1. YCu2 on CdTe (110): r2SCAN with HSE06 band edges (remark: this method failed its lab check) barrier height Φ_Bn -0.03 eV, barrier height Φ_Bp 1.27 eV
2. Ti2N on GaSb (100): r2SCAN interface energy 1.56 J m-2
3. interface of AlAs with HgxZn1−xSe (x = 0.25), strained to Ge (110): HSE06+SOC (remark: this method failed a lab check: barrier for electrons) barrier height for electrons going from the first layer to the second layer -0.681 eV
4. tetragonal TlInTe2 (211) on a cubic AlSb (110) substrate: r2SCAN+rVV10 with HSE06 band edges barrier height for holes going from the film to the substrate -0.07 eV, barrier height for electrons going from the substrate to the film -0.71 eV
5. cubic ZrMo2 (100) on top of TaN (10-11) (P-62m): r2SCAN+rVV10 work of separation 4.10 J m-2, minimum distance across the interface d_min 2.04 Å, work function difference (film minus the substrate) -0.53 eV
6. rhombohedral LiTaO3 (11-20) on top of fluorite-type NiSi2 (110): r2SCAN+rVV10 (remark: carriers leaked into the film; this method missed its lab check) out-of-plane high-frequency dielectric constant of the film 4.70
7. rhombohedral Al4C3 (0001) contacted by rhombohedral Bi (0001): r2SCAN+rVV10 with HSE06 band edges (remark: this method failed a lab check: a barrier's change between two metals on one substrate) barrier height Φ_Bn 1.17 eV, barrier height Φ_Bp 0.97 eV
8. CdS [F-43m]: r2SCAN (remark: a coarse k-mesh leaves it low) ion-clamped dielectric constant 5.4; vs experiment: electronic permittivity = 5.27 (zincblende)